According to r2SCAN+rVV10, a C atom (in C2H4; bonded to 2 H and C, and to Pt of the surface; one of 2 alike) of the adsorbed product of the step Et* → CH2=CH2* + H* (earlier: Et is adsorbed alone) on bare Pt(111) (coverage 0.94 per nm²) (remark: the program warned about the relaxation's electronic state; the product may have lower forms) has a d(C–H) of 1.09 angstrom, a C–C bond length of 1.48 angstrom, a C–Pt bond length to the surface of 2.09 angstrom and a z coordinate relative to the highest non-hydrogen atom of the slab without adsorbate of 2.2 angstrom.
At the r2SCAN+rVV10 level, a C atom (in C2H5; bonded to 2 H and C, and to Si of the surface) of reacted ZnEt2 (split into C2H5Zn (on C and Si) and C2H5 (on Si)) on bare (112̄0) face of 4H-SiC (surface coverage 0.93 nm⁻²) (remark: other products may be lower) shows a d(C–H) of 1.09 angstrom, a C–C bond length of 1.53 angstrom, a C–Si bond length to the surface of 1.89 angstrom and a z coordinate relative to the highest non-hydrogen atom of the slab without adsorbate of 1.6 angstrom.
According to r2SCAN+rVV10, a C atom (in C5H7O2; bonded to H and 2 C, and to C of the surface) of reacted acetylacetone (enol) (split into C5H7O2 (on C) and H (on C)) on bare diamond(100), with symmetric dimers (2×1) (coverage 0.99 per nm²) (remark: other products may be lower) has a d(C–H) of 1.09 angstrom, a shortest C-C bond distance of 1.54 angstrom, a longest C–C bond length of 1.57 angstrom, a C–C(surface) bond distance of 1.51 angstrom and a z coordinate relative to the highest non-hydrogen atom of the slab without adsorbate of 1.5 angstrom.
At the r2SCAN+rVV10 level, a C atom (in C11H10Co2O5; bonded to H, C and 2 Co) of the adsorbed product of the step CCTBA → CO* + C11H10Co2O5* (CCTBA dissociates at its Co-C bond) on bare Cu(111) (coverage 1.14 per nm²) (remark: the product may have lower forms) shows a d(C–H) of 1.08 angstrom, a C–C bond length of 1.33 angstrom, a distance from C to its nearest bonded Co neighbour of 1.91 angstrom, a maximum C–Co bond length of 2.02 angstrom and a z coordinate relative to the highest non-hydrogen atom of the slab without adsorbate of 3.4 angstrom.
At the r2SCAN+rVV10 level, a C atom (in C3H7AlO; bonded to H, O and 2 C) of the adsorbed product of the step O-H* + O-AlMe(OiPr)* → (O)2Al(OiPr)* + CH4 (earlier: AlMe2(OiPr) monomer binds at O-H and loses Me as CH4) on amorphous Ta₂O₅ with a surface OH density of 4.7 nm⁻² (surface coverage 0.79 nm⁻²) (remark: one small patch, and a learned potential made the glass; the surface is metastable, as it has a lower form; the product may have lower forms) shows a d(C–H) of 1.10 angstrom, a d(C–O) of 1.41 angstrom, a C–C bond length of 1.52 angstrom and a z coordinate relative to the highest non-hydrogen atom of the slab without adsorbate of 0.5 angstrom.
At the r2SCAN+rVV10 level, a C atom (in C6H16HfN2; bonded to 3 H and N; one of 2 alike) of the adsorbed product of the step O-H* + O-Hf(NEtMe)3* → (O)2Hf(NEtMe)2* + HNEtMe (earlier: Hf(NEtMe)4 binds at O-H and loses NEtMe as HNEtMe) on OH-terminated m-ZrO₂(001) (7.5 bridging OH nm⁻²) (surface coverage 0.93 nm⁻²) (remark: the product may have lower forms) shows a d(C–H) of 1.10 angstrom, a d(C–N) of 1.45 angstrom and a z coordinate relative to the highest non-hydrogen atom of the slab without adsorbate of 3.2 angstrom.
At the r2SCAN+rVV10 level, a C atom (in a molecule with no bond to the surface; bonded to 3 H and C; one of 2 alike) of intact adsorbed 3-hexyne on α-cristobalite SiO2(101) with 2.4 OSiMe3 and 2.4 OH per nm² (coverage 0.61 per nm²) (remark: one of several forms of this termination; at best metastable, as a reacted form is lower) shows a d(C–H) of 1.09 angstrom, a C–C bond length of 1.53 angstrom and a z coordinate relative to the highest non-hydrogen atom of the slab without adsorbate of -1.4 angstrom.
According to r2SCAN+rVV10, a C atom (in CH4GaO; bonded to 3 H and Ga) of the adsorbed product of the step O-GaMe2* + H2O → O-GaMe(OH)* + CH4 (earlier: GaMe3 binds at O-H and loses Me as CH4) on hydroxylated (0001) slab of wurtzite ZnO (bridging OH: 5.6 nm⁻²) (surface coverage 0.92 nm⁻²) (remark: the slab has an unscreened polarization field; the product may have lower forms) has a d(C–H) of 1.09 angstrom, a d(C–Ga) of 1.95 angstrom and a z coordinate relative to the highest non-hydrogen atom of the slab without adsorbate of 3.2 angstrom.
At the r2SCAN+rVV10 level, a C atom (in C3H9Si; bonded to 3 H and Si; one of 3 alike) of reacted SiHMe3 (split into C3H10OSi (with OH from the slab, with no bond to the surface) and H (on Si)) on Si₀.₅Ge₀.₅(100) with OH and H coadsorbed at the Si and Ge sites, respectively, of every dimer, on alternate sides of the row (surface coverage 0.82 nm⁻²) (remark: one random arrangement of the alloy; other products may be lower) shows a d(C–H) of 1.09 angstrom, a d(C–Si) of 1.87 angstrom and a z coordinate relative to the highest non-hydrogen atom of the slab without adsorbate of 2.7 angstrom.
According to r2SCAN+rVV10, a C atom (in C5H5; bonded to H and 2 C, and to Ir of the surface; one of 5 alike) of reacted MgCp2 (split into C5H5Mg (on Ir) and C5H5 (on Ir)) on bare Ir(111) (coverage 0.98 per nm²) (remark: other products may be lower) has a d(C–H) of 1.08 angstrom, a shortest C-C bond distance of 1.43 angstrom, a longest C–C bond length of 1.49 angstrom, a C–Ir bond length to the surface of 2.19 angstrom and a z coordinate relative to the highest non-hydrogen atom of the slab without adsorbate of 2.2 angstrom.
At the r2SCAN+rVV10 level, a C atom (in a molecule with no bond to the surface; bonded to 2 H and 2 C; one of 2 alike) of intact adsorbed BuNH2 on OH/H-terminated Si(100)-(2×1) (one of each per dimer, all OH on the same side of the dimer row) (surface coverage 0.85 nm⁻²) (remark: the surface is metastable, as it has a lower form) shows a d(C–H) of 1.10 angstrom, a C–C bond length of 1.52 angstrom and a z coordinate relative to the highest non-hydrogen atom of the slab without adsorbate of 2.4 angstrom.
According to r2SCAN+rVV10, a C atom (in C3H9Si; bonded to 3 H and Si; one of 3 alike) of the adsorbed product of the step O-H* + SiMe3(NMe2) → O-SiMe3* + HNMe2 on α-Al₂O₃(0001) after hydroxylation, with 5.1 OH/nm² in terminal and 5.1 OH/nm² in bridging positions (surface coverage 0.73 nm⁻²) (remark: the product may have lower forms) has a d(C–H) of 1.09 angstrom, a d(C–Si) of 1.87 angstrom and a z coordinate relative to the highest non-hydrogen atom of the slab without adsorbate of 2.1 angstrom.
At the r2SCAN+rVV10 level, a C atom (in C5H7O2, which has no bond to the surface; bonded to 3 H and C; one of 2 alike) of reacted acetylacetone (enol) (split into C5H7O2 (with no bond to the surface) and H (on N)) on AlN(10-10), with one NH2 on each top Al and one H on each top N (coverage 1.08 per nm²) (remark: other products may be lower) shows a d(C–H) of 1.09 angstrom, a C–C bond length of 1.51 angstrom and a z coordinate relative to the highest non-hydrogen atom of the slab without adsorbate of 2.8 angstrom.
According to r2SCAN+rVV10, a C atom (bonded to 3 H and N; one of 2 alike) of intact adsorbed HNMe2 on HfO₂(1̄11) (monoclinic, clean surface) (surface coverage 0.76 nm⁻²) has a d(C–H) of 1.09 angstrom, a d(C–N) of 1.47 angstrom and a z coordinate relative to the highest non-hydrogen atom of the slab without adsorbate of 2.1 angstrom.
At the r2SCAN+rVV10 level, a C atom (bonded to 3 H and C; one of 4 alike) of intact adsorbed SiH3(NiPr2) on distorted, bare (100) slab of cubic TaN (surface coverage 0.65 nm⁻²) (remark: the thin slab distorts; the surface is metastable, as it has a lower form; at best metastable, as a reacted form is lower) shows a d(C–H) of 1.09 angstrom, a C–C bond length of 1.53 angstrom and a z coordinate relative to the highest non-hydrogen atom of the slab without adsorbate of 3.2 angstrom.
According to r2SCAN+rVV10, a C atom (bonded to H, 2 C and Ru; one of 4 alike) of intact adsorbed tricarbonyl(1,3-cyclohexadiene)ruthenium on bare Co(0001) surface (surface coverage 1.19 nm⁻²) has a d(C–H) of 1.09 angstrom, a shortest C-C bond distance of 1.42 angstrom, a longest C–C bond length of 1.51 angstrom, a d(C–Ru) of 2.26 angstrom and a z coordinate relative to the highest non-hydrogen atom of the slab without adsorbate of 3.8 angstrom.